Computed values

formula & functional & remark & result \\
\hline
O vacancy with one H inside, in amorphous InSnO (cation ratio In:Sn = 5:1) & HISS & a learned potential made the glass; not checked against measurements; in r2SCAN it would probably ionise first at some sites & standard deviation over sites of the lowest single-hop barrier (charge +1, from H on metal to a hydroxyl) 0.51 eV \\
H_O (one H on an O site) in amorphous In-Ga-Zn oxide with In:Ga:Zn = 2:1:2 & DD-PBE0 & a learned potential made the glass; not checked against measurements; in r2SCAN it would probably ionise first at some sites & standard deviation over sites of the lowest single-hop barrier (charge +1, from H on metal to a hydroxyl) 0.27 eV \\
oxygen vacancy, low-density amorphous InGaZnO4, 5.53 g/cc & DD-PBE0 & a learned potential made the glass; not checked against measurements; in r2SCAN it would probably ionise first at most sites; a larger cell would probably lower r2SCAN's barrier at most sites & standard deviation over sites of the lowest single-hop barrier (charge 0, the vacancy moves) 0.79 eV \\
an O vacancy in amorphous In2O3 (in cells of 150 atoms) & HSE06 & a learned potential made the glass; not checked against measurements & standard deviation over sites of the lowest single-hop barrier (charge +2, the vacancy moves) 0.32 eV \\
O vacancy with one H inside, in amorphous InSiO (cation ratio In:Si = 5:1) & HSE06 & a learned potential made the glass; not checked against measurements; in r2SCAN it would probably ionise first at some sites & standard deviation over sites of the lowest single-hop barrier (charge +1, from H on metal to a hydroxyl) 0.50 eV; standard deviation over sites of the lowest single-hop barrier (charge +1, H moves among the metals) 0.52 eV \\
interstitial O in amorphous In-Ga-Zn oxide (In:Ga:Zn = 4:2:3) & HSE06 (relaxed in HSE06) & a learned potential made the glass; not checked against measurements; it may sooner change its charge at most sites; a lower hop is often missed & standard deviation over sites of the lowest single-hop barrier (charge 0, the O-O bond passes to another pair of O) 0.23 eV \\
interstitial H in amorphous In-Ga-Zn oxide (In:Ga:Zn = 4:1:1) & r²SCAN & a learned potential made the glass; not checked against measurements & standard deviation over sites of the lowest single-hop barrier (charge +1, the proton moves to another O) 0.18 eV \\
an O vacancy in amorphous In-Sn-Zn oxide (In:Sn:Zn = 1:1:1) & HISS & a learned potential made the glass; not checked against measurements & standard deviation over sites of the lowest single-hop barrier (charge +2, the vacancy moves) 0.36 eV \\
O vacancy in amorphous In-Ga-Sn-Zn oxide (In:Ga:Sn:Zn = 2:1:1:2) & DD-PBE0 & a learned potential made the glass; not checked against measurements; only 11 of 24 sites gave a value; in r2SCAN it would probably ionise first at most sites; a larger cell would probably lower r2SCAN's barrier at most sites & standard deviation over sites of the lowest single-hop barrier (charge 0, the vacancy moves) 0.85 eV \\
oxygen vacancy in amorphous tin–zinc oxide (Sn:Zn atomic ratio 1:1) & HSE06 (relaxed in HSE06) & a learned potential made the glass; not checked against measurements & standard deviation over sites of the lowest single-hop barrier (charge +2, the vacancy moves) 0.28 eV \\
interstitial Cl in amorphous In-Ga-Zn oxide (In:Ga:Zn = 1:1:4) & HSE06 (relaxed in HSE06) & a learned potential made the glass; not checked against measurements; a lower hop is often missed; one hop doesn't show how mobile it is & standard deviation over sites of the lowest single-hop barrier (charge -1, Cl moves to another place) 0.67 eV \\
oxygen vacancy in amorphous tin–zinc oxide (Sn:Zn atomic ratio 2:1) & HSE06 & a learned potential made the glass; not checked against measurements & standard deviation over sites of the lowest single-hop barrier (charge +2, the vacancy moves) 0.43 eV \\